First-principles data

process GaOI(g) + e⁻ → GaI(g) + O⁺(g) + 2e⁻
functional: CCSD(T)//ωB97X-D3(BJ)
remark: not checked against measurements
thermochemical threshold energy at 0 K: 16.84 eV

the gas-phase dissociative ionization e⁻ + AuBr → Au⁺ + Br + 2 e⁻
functional: CCSD(T)//ωB97X-D3(BJ)
remark: not checked against measurements
thermochemical threshold energy at 0 K: 11.73 eV

Br⁻ formation from gaseous GeBr2I by electron-induced ion-pair dissociation, leaving GeBrI⁺
functional: PBE0-D3(BJ)//ωB97X-D3(BJ)
remark: not checked against measurements
thermochemical threshold energy at 0 K: 7.60 eV

the gas-phase dissociative electron attachment e⁻ + CH2FCHF2 → CHF2CH2 + F⁻, parent molecule: 1,1,2-trifluoroethane
functional: CCSD(T)//ωB97X-D3(BJ)
remark: not checked against measurements
thermochemical threshold energy at 0 K: 1.38 eV

the gas-phase dissociative ionization e⁻ + ScCl2(OMe) → ScCl(OMe) + Cl⁺ + 2 e⁻
functional: PBE0-D3(BJ)//ωB97X-D3(BJ)
remark: not checked against measurements
thermochemical threshold energy at 0 K: 18.16 eV

the gas-phase dissociative ionization e⁻ + Mg(NH2)(NEt2) → Mg(NEt2)⁺ (rearranged) + NH2 + 2 e⁻
functional: B2GP-PLYP-D3(BJ)//ωB97X-D3(BJ)
remark: not checked against measurements
thermochemical threshold energy at 0 K: 10.16 eV

process TeBr(NH2)(g) + e⁻ → Te(NH2)(g) + Br⁺(g) + 2e⁻
functional: r2SCAN-D4//ωB97X-D3(BJ)
remark: not checked against measurements
thermochemical threshold energy at 0 K: 14.15 eV

gas-phase dissociative electron attachment e⁻ + AlMe(CF3) → Al(CF3)⁻ + CH3
functional: CCSD(T)//ωB97X-D3(BJ)
remark: not checked against measurements
thermochemical threshold energy at 0 K: 1.10 eV